PET-OMat-S (machine-learned potential) predicts that cubic K2WAgBr6 (Fm-3m) has a Hill-averaged shear modulus GH of 6.87 GPa, a Young's modulus E in the Hill approximation of 18.83 GPa, an elastic stiffness c11 of 35.93 GPa, an elastic stiffness c12 of 18.23 GPa, an elastic stiffness c44 of 5.80 GPa and a Poisson's ratio νH in the Hill approximation of 0.370. DFT-PBE predicts that trigonal MgGeN2 (P3m1) has a Hill-averaged shear modulus GH of 70.13 GPa, a Young's modulus E in the Hill approximation of 177.8 GPa, an elastic stiffness c11 of 234.3 GPa, an elastic stiffness c12 of 88.35 GPa, an elastic stiffness c13 of 59.21 GPa and an elastic stiffness c33 of 268.1 GPa. SevenNet-l3i5 (machine-learned potential) gives rhombohedral La2RuAlO6 (R-3) a Hill-averaged shear modulus GH of 43.37 GPa, a Young's modulus E in the Hill approximation of 120.4 GPa, an elastic stiffness c11 of 261.1 GPa, an elastic stiffness c12 of 179.4 GPa, an elastic stiffness c13 of 131.6 GPa and an elastic stiffness c33 of 222.0 GPa. DFT (LDA) gives orthorhombic Zn4HgTe5 (Imm2) a Hill-averaged shear modulus GH of 23.46 GPa, a Young's modulus E in the Hill approximation of 61.35 GPa, a Poisson's ratio νH in the Hill approximation of 0.308, a polycrystalline longitudinal sound velocity of 3.631 km s⁻¹ and an isotropic aggregate VS of 1.914 km s⁻¹. PET-OMAD-S (machine-learned potential) predicts that cubic Ag3Zn (Pm-3m) has a Hill-averaged shear modulus GH of 37.27 GPa, a Young's modulus E in the Hill approximation of 100.5 GPa, an elastic stiffness c11 of 142.2 GPa, an elastic stiffness c12 of 94.74 GPa, an elastic stiffness c44 of 50.42 GPa and a Poisson's ratio νH in the Hill approximation of 0.348. MACE-MPA-0 (machine-learned potential) predicts that hexagonal CaMg4Sc (P-6m2) has a Hill-averaged shear modulus GH of 19.74 GPa, a Young's modulus E in the Hill approximation of 50.06 GPa, an elastic stiffness c11 of 68.06 GPa, an elastic stiffness c12 of 21.66 GPa, an elastic stiffness c13 of 20.20 GPa and an elastic stiffness c33 of 63.40 GPa. Tersoff (force field) gives orthorhombic SiGe (Imm2) a Hill-averaged shear modulus GH of 56.10 GPa and a Young's modulus E in the Hill approximation of 138.3 GPa. PET-OMAD-S (machine-learned potential) predicts that Al5P4As (I-4m2) has a Hill-averaged shear modulus GH of 41.18 GPa, a Young's modulus E in the Hill approximation of 105.4 GPa, an elastic stiffness c11 of 143.0 GPa, an elastic stiffness c12 of 35.03 GPa, an elastic stiffness c13 of 61.16 GPa and an elastic stiffness c33 of 116.1 GPa. PBE+D3(BJ) gives 1T-PtS2 (P-3m1) (on the lattice of PtSe2) a Hill-averaged shear modulus GH of 29.44 GPa, a Young's modulus E in the Hill approximation of 63.09 GPa, an elastic stiffness c11 of 156.7 GPa, an elastic stiffness c12 of 19.23 GPa and an elastic stiffness c13 of 3.03 GPa. GFN1-xTB (tight binding) gives tetragonal In2PAs (P-4m2) a Hill-averaged shear modulus GH of 17.92 GPa, a Young's modulus E in the Hill approximation of 48.90 GPa, an elastic stiffness c11 of 89.04 GPa, an elastic stiffness c12 of 40.60 GPa, an elastic stiffness c13 of 51.63 GPa and an elastic stiffness c33 of 76.78 GPa. AM05 predicts that tetragonal Rb2InGaSe4 (I-42m) has a Hill-averaged shear modulus GH of 12.07 GPa, a Young's modulus E in the Hill approximation of 30.18 GPa, an elastic stiffness c11 of 34.19 GPa, an elastic stiffness c12 of 10.21 GPa and an elastic stiffness c13 of 6.62 GPa. PET-OMat-S (machine-learned potential) gives CdHg5Te6 (C2) a Hill-averaged shear modulus GH of 9.60 GPa and a Young's modulus E in the Hill approximation of 23.56 GPa. DFT-PBEsol gives trigonal Zn2HgS2Se (P3m1) (remark: doubtful) a Hill-averaged shear modulus GH of 20.76 GPa, a Young's modulus E in the Hill approximation of 56.25 GPa, an elastic stiffness c11 of 94.48 GPa, an elastic stiffness c12 of 46.49 GPa, an elastic stiffness c13 of 45.11 GPa and an elastic stiffness c33 of 122.8 GPa. rigid-ion Morse (force field) predicts that tetragonal Ca2ZrTiO6 (P4/mmm) has a Hill-averaged shear modulus GH of 98.00 GPa, a Young's modulus E in the Hill approximation of 248.9 GPa, an elastic stiffness c11 of 311.7 GPa, an elastic stiffness c12 of 140.0 GPa, an elastic stiffness c13 of 87.24 GPa and an elastic stiffness c33 of 368.8 GPa. PET-OMAD-S (machine-learned potential) predicts that trigonal Zr4Al2CN (P-3m1) has a Hill-averaged shear modulus GH of 82.86 GPa, a Young's modulus E in the Hill approximation of 203.3 GPa, an elastic stiffness c11 of 230.3 GPa, an elastic stiffness c12 of 71.55 GPa, an elastic stiffness c13 of 71.94 GPa and an elastic stiffness c33 of 224.2 GPa. SevenNet-l3i5 (machine-learned potential) predicts that SnSi5 (Cmc21) has a Hill-averaged shear modulus GH of 26.94 GPa, a Young's modulus E in the Hill approximation of 70.56 GPa, a Poisson's ratio νH in the Hill approximation of 0.310, a Vickers hardness HV from an empirical formula of 4.068 GPa, a polycrystalline longitudinal sound velocity of 5.738 km s⁻¹ and an isotropic aggregate VS of 3.013 km s⁻¹.